Calculated properties

crystal; space group; case; method; remark; result
Sb segregant at the coincidence interface between Cu(111) and β-Si3N4(0001); -; A = 0.50 nm² per solute, coincidence lattice of 9:1 surface meshes, azimuthal rotation 0°, Si3N4 strained by -0.3% and -0.3%; RPBE; "the same calculation in r2SCAN missed its lab check; an idealized interface, with no sites tried inside the Si3N4; the conductor would break within itself first; the fracture surfaces are metastable"; Rice-Wang embrittlement energy per solute atom, signed negative for embrittlers and positive for cohesion enhancers, solute ending up on the Cu fracture surface -1.14 eV
amorphous HfO2 with 6.7 OH/nm²; -; "reaction [C4H7O2]* + HfCp(NMe2)3 → NMe2* + [C4H7O2]Hf(C5H5)(NMe2)2* (HfCp(NMe2)3 = (cyclopentadienyl)tris(dimethylamido)hafnium) at a full inhibitor layer of butanoic acid (bound by nPrCOOH + OH* → C4H7O2* + H2O; 5.0 per nm²), less one molecule per cell,, at a gas pressure of 10 Pa, in a 1.19 nm² simulation cell"; transition-state theory on optB88-vdW//r2SCAN+rVV10; "not checked against measurements; from a constrained structure, not a true saddle; one patch of a glass that a learned potential made; with estimated vibrations"; decadic logarithm of the rate coefficient in s⁻¹ for reaction out of the adsorbed state at 250 °C -30.4
HfO2 (Pca2₁) doped with Ti at 6.25% of the cation sublattice; -; ε_biax = +1%, (001) film, one Hf30Ti2O64 SQS, monodomain, axes: 1 long, 3 along P (P = 0 in fluorite); LDA; not checked against measurements; "stiffness tensor element c11 353 GPa; stiffness tensor element c22 399 GPa; stiffness tensor element c33 378 GPa; stiffness tensor element c23 122 GPa; stiffness tensor element c13 102 GPa; stiffness tensor element c12 126 GPa"
cyclo[C(CH)CCHCHCH](ad) → CHCCHCHCHC(ad) on IrSi(011) (Si-terminated, axes b < a < c); -; -; r2SCAN+rVV10//rev-vdW-DF2; "the same calculation in rev-vdW-DF2 missed its lab check; a much lower path may exist"; activation barrier relative to the adsorbed reactant 1.63 eV
gaseous CrO3; -; name: chromium trioxide; ωB97M-V//ωB97X-D3(BJ); "not checked against measurements; unsure, as CCSD(T) disagrees; the double hybrid and the other functionals disagree"; "E(neutral) − E(anion) with both at the neutral equilibrium geometry 3.70 eV; adiabatic electron affinity 4.00 eV; anion VDE 4.21 eV"
a-TiO2; -; one H2O molecule, most stable site in a single supercell, center 1.9 Å from the nearest unperturbed host atom, shortest guest–host distance d(H–O) = 1.45 Å, static; r2SCAN+rVV10; "a learned potential made the glass; for the intact gas, which may also react with the glass"; "highest harmonic frequency of the guest (host atoms fixed) 3020 1/cm; 2nd highest harmonic vibrational wavenumber of the guest in the rigid glass 2710 1/cm; 3rd highest harmonic vibrational wavenumber of the guest in the rigid glass 1610 1/cm; ω_harm of the guest (4th highest mode, fixed host) 1040 1/cm; ω_harm of the guest (5th highest mode, fixed host) 950 1/cm; ω_harm of the guest (6th highest mode, fixed host) 760 1/cm"
reaction Mo(Cp)* → Mo(cyclo[CCHCHCHCH])* + H* on Mo(111); -; -; rev-vdW-DF2; -; "C-H bond length in the transition state (breaking bond) 1.67 Å; magnitude of the imaginary vibrational wavenumber at the saddle point, slab kept rigid 1120 1/cm; q_ads(TS), net Bader charge -0.43 e; ZPE(TS) − ZPE(reactant state) -0.18 eV"
CH2NC adsorbed on the Co/Si termination of CoSi(100); -; -; rev-vdW-DF2; -; "net Bader charge of the adsorbate -0.74 e; adsorbate-induced work function change, one adsorbate per 1.17 nm² -0.12 eV; ω_max of the adsorbate (harmonic) 2973 1/cm"
N2O adsorbed at the fluorinated (-111) face of monoclinic ZrO2, 18.0 F per square nanometre; -; molecular adsorption, coverage 0.75 nm⁻²; r2SCAN+rVV10; the surface is metastable, as it has a lower form; "surface preparation energy (distortion to the adsorption geometry) 0.11 eV; adsorbate distortion energy 0.01 eV; interaction term of the adsorption energy, with adsorbate and surface in their deformed geometries -0.50 eV; nonlocal dispersion contribution to the adsorption energy -0.20 eV; change in vibrational zero-point energy (ZPE) due to adsorption 0.03 eV; ω_max of the adsorbate (harmonic) 2359 1/cm"
a-SiCN:H with 39 at.% H (modeled as Si36N22C28H54); -; reaction Si-N + HF → Si-F + H-N of one molecule with one Si-N bond, at one 1.77 Å bond picked for a low transition state, with the attacked Si bonded to 1 H and 3 N, and the leaving N to 1 H and 2 Si at angles of 114° and 126° to the bond; rev-vdW-DF2 on r2SCAN+rVV10 geometries; "barely checked against measurements; the glass is a bond-switching model; probably about 0.2 eV too low, to judge by coupled cluster on molecules; the highest of 2 saddles"; "transition-state energy relative to the gas-phase molecule and pristine glass -0.33 eV; ΔE‡ relative to the molecule's lowest minimum beside the bond 0.36 eV"
N2O on an initially clean (110) surface of InP; -; molecular adsorption, coverage 0.68 nm⁻²; RPBE-D3//r2SCAN+rVV10; "the same calculation in r2SCAN+rVV10 missed its lab check; at best metastable, as a reacted form is lower in r2SCAN+rVV10"; adsorption energy (negative if bound) -0.22 eV
Pt5AgP; No. 123; crystal structure from r2SCAN; HSE06; the lattice has imaginary phonons at 295 K in one or more functionals; average Fermi velocity 6.74 ×10⁵ m/s
single W atom on freestanding graphene with a divacancy whose 4 edge carbons each bind a single H; -; adatom at its binding site; r2SCAN+rVV10; -; "q_Bader(W) 0.67 e; atomic moment of tungsten by Hirshfeld analysis 3.81 μ_B; N↑ − N↓ 4 μ_B; nearest-neighbor W–C distance 2.26 Å"
clean TiN (100) facet; -; pivalic acid adsorbed, at a gas pressure of 10 Pa, in a 1.16 nm² simulation cell; transition-state theory on rev-vdW-DF2//r2SCAN+rVV10; not checked against measurements; log10(equilibrium coverage) of the molecularly adsorbed species at 250 °C, as a fraction of sites and with reactions neglected -2.8
gaseous AlBrI2⁺; -; doublet, cation of: bromodiiodoaluminium; ωB97X-D3(BJ); -; ZPE 0.087 eV
gas-phase dissociative electron attachment e⁻ + Si(tBu)Cl2 → Si(tBu)Cl⁻ + Cl; -; -; ωB97M-V//ωB97X-D3(BJ); not checked against measurements; thermochemical threshold at 0 K 2.45 eV
intact O2 molecule in the interstitial space of amorphous In–Ga–Zn oxide (In/Ga/Zn = 2/1/1); -; charge -2, as a peroxide ion, with O bonded to In at 2.27 Å, In at 2.32 Å, and O bonded to In at 2.14 Å; r²SCAN; a learned potential made the glass; "O–O bond length 1.497 Å; largest harmonic vibrational wavenumber with only the defect atoms free to move 828 1/cm; Bader charge averaged over those O atoms -0.71 e"
amorphous Ga2O3; -; O atom (bonded to 4 Ga at 1.91 to 2.24 Å), melt-quench model no. 4, without defects; HSE06 on r2SCAN geometries; "such values missed their lab check; a learned potential made the glass"; C_Q(¹⁷O) 1.12 MHz
gas-phase dissociative electron attachment e⁻ + InMe(nPr) → In(nPr) + CH3⁻; -; -; CCSD(T)//ωB97X-D3(BJ); not checked against measurements; thermochemical threshold at 0 K 1.05 eV
amorphous InGaZnO4 cooled from the melt at 270 K/ps; -; "Ga atom (neighbours O at 1.87, 1.92, 1.98, 1.99 and 2.06 Å; nearest metal In at 3.00 Å; 4.92 Å from the defect) at an O vacancy (charge +1; the missing O was bonded to 1 In, 1 Ga and 2 Zn; nearest metals Ga at 1.8 Å, In at 2.1 Å, Zn at 2.3 Å, Zn at 2.5 Å and In at 3.6 Å)"; HSE06 on r2SCAN geometries; "a learned potential made the glass; this form is never the stable one in HSE06"; "s-projected atomic spin population (PAW sphere) 0.004 electrons; p-electron spin moment of the atom within its PAW sphere 0.004 electrons; d component of the site-projected spin magnetisation (PAW sphere) 0.001 electrons"
gaseous RhCp(CO)(PH3); -; name: carbonyl(cyclopentadienyl)(phosphine)rhodium; B2GP-PLYP-D3(BJ)//ωB97X-D3(BJ); not checked against measurements; "IP_vert 7.07 eV; IP_ad 6.89 eV; adiabatic electron affinity 0.25 eV; anion VDE 1.07 eV"
the reaction CH3CNCH* → CH2CNCH* + H* on Ir(111); -; -; optB88-vdW//rev-vdW-DF2; not checked against measurements; reaction energy at infinite separation of the adsorbed species 0.00 eV
missing O atom with S added, near the boundary of amorphous HfO2 on amorphous In2O3; -; depth in a-In2O3 = 0.6 Å, relative to interface 1; r²SCAN; "one site in one model; a lower structure may be missing; includes a wider rearrangement of the stack; not checked against measurements"; binding energy Eb referenced to an isolated S atom, positive for a bound state, with the defect charge unchanged at +2 2.43 eV
gas-phase reaction W(NEt2)6 + NH3 → W(NH2)(NEt2)5 + HNEt2; -; -; transition-state theory on r2SCAN-D4//PBE0-D3(BJ); "not checked against measurements; the barrier from the reactants' complex may be much higher"; "log10 of the effective first-order rate constant in s⁻¹ for 100 Pa of coreactant at 200 °C -29.2; log10 of the effective first-order rate constant in s⁻¹ for 100 Pa of coreactant at 300 °C -23.8; log10 of the effective first-order rate constant in s⁻¹ for 100 Pa of coreactant at 400 °C -20.0"
gas-phase reaction cyclo[CH2CH2CH2CH2CH2CH2] → cyclo[CH2CH2CH2CH2CHCH] + H2; -; -; ωB97M(2)//PBE0-D3(BJ); not checked against measurements; 298 K enthalpy of reaction 124.4 kJ mol⁻¹
clean Ru(0001); -; "C atom (in C10H10ClHf; bonded to H, 2 C and Hf; one of 8 alike) of reacted HfCp2Cl2 (split into C10H10ClHf (on Ru) and Cl (on Ru)), adsorbate coverage of 0.99 per nm²"; r2SCAN ΔSCF on r2SCAN+rVV10 geometries; "its lab check passed, but had no case like this; other products may be lower; a charge-transfer final state, so the main line may lie higher"; C 1s core-level binding energy (CLBE, Fermi-level reference, aligned to one measured peak) 284.78 eV
reaction Hf(N(CH3)2)2(NH2)* → Hf(N(CH3)2)2* + NH2* on Hf/N-terminated HfN(100); -; -; rev-vdW-DF2; the program warned about an electronic state; "Hf-N bond length in the transition state (breaking bond) 3.06 Å; magnitude of the imaginary vibrational wavenumber at the saddle point, slab kept rigid 184 1/cm; q_ads(TS), net Bader charge -0.86 e; ZPE(TS) − ZPE(reactant state) -0.05 eV"
the gas-phase dissociative ionization e⁻ + GaMe2(acac) → GaMe2⁺ + acac + 2 e⁻; -; acac: acetylacetonato; B2GP-PLYP-D3(BJ)//ωB97X-D3(BJ); not checked against measurements; thermochemical threshold at 0 K 10.74 eV
the aqueous cleavage of the Si-C bond of Si(OH)3-C(SiH3)3 (a cluster model of SiC or SiCO) by water; -; 3 further explicit waters, in pure water, direct path with no adduct; PBE0-D3(BJ)/SMD//B3LYP-D4; this method missed its lab check; "Gibbs free energy barrier at 25 °C (largest rise from the reactants or any preceding minimum) 117.8 kJ mol⁻¹; decadic logarithm of the Eyring–Polanyi rate per bond in s⁻¹ at 25 °C in neat water -7.8"
wz-GaN with a cation-site Sc concentration of 29.2%; -; zero stress, single Ga34Sc14N48 SQS, homogeneous polarization switching via the nonpolar h-BN-like phase; r2SCAN+rVV10; -; "volume per cation site at the transition state 23.23 Å³; lattice parameter ratio c/a of the transition-state structure 1.326; calculated Eg (at the transition state) 2.09 eV"
aqueous ionization of [VOCl(H2O)4]⁺ to [VOCl(OH)(H2O)2] and H⁺ accompanied by H2O loss; -; -; ωB97M-V/C-PCM//B3LYP-D4 with no outer waters and a literature proton hydration energy; the same calculation in ωB97M-V/SMD missed its lab check; ionisation constant pKa at 25 °C -1.7
amorphous phase of In-Ga-Zn-O with 4:2:3 cation stoichiometry; -; O atom (bonded to 3 In and 1 Zn at 2.07 to 2.45 Å), melt-quench model no. 3, without defects; HSE06 on r2SCAN geometries; "such values missed their lab check; a learned potential made the glass"; C_Q(¹⁷O) 4.50 MHz